DFT results

| formula | case | theory | remark | result |
|---|---|---|---|---|
| isolated slab with 5 metal-atom layers built from bulk P42/nmc ZrO2 in the (101) orientation | top and bottom surfaces each with 1 × (3 O removed, 2 N put in their place) per 45 Å² in-plane cell, indices in the 3.6 × 3.6 × 5.2 Å basis | r2SCAN+rVV10 | not checked against measurements; it may have no barrier to the lower form; only metastable; the k-mesh can miss a band edge | higher of the two faces' vacuum levels minus the valence band edge energy 6.24 eV; ionisation potential referenced to the lower of the two faces' vacuum levels 5.89 eV; E_vac − E_CBM at the surface with the higher vacuum level 2.55 eV; electron affinity (E_vac − EC), lower-E_vac surface 2.20 eV; calculated bandgap energy (counting any surface states) 3.69 eV |
| slab model of the orthorhombic Pca21 HfO2 (001) surface (free-standing, 6 cation layers) | c as the polar axis, 1×2 slab, 1 O²⁻ removed from the negative side and placed on the positive side in each 52 Å² cell | HSE06 on r2SCAN+rVV10 geometries | this method missed its lab check; the k-mesh can miss a band edge | IE from the bulk valence band edge (P⁺ face) 8.42 eV; ionization energy (IE) from the bulk VBM at the face with negative polarization charge 8.91 eV |
| free-standing (011) slab of monoclinic (P21/c) Hf0.5Zr0.5O2 with 8 cation layers | alternating planes of hafnium and zirconium, uptake of 4 H2O per 38 Å² cell on each face | r2SCAN+rVV10 | the same calculation in HSE06 missed its lab check; some molecules are loosely bound and turn easily; sensitive to the arrangement of H; the k-mesh can miss a band edge | ionisation energy from the bulk band edge (face with the higher vacuum level) 5.31 eV; bulk-referenced IP of the surface with the lower vacuum energy 5.26 eV |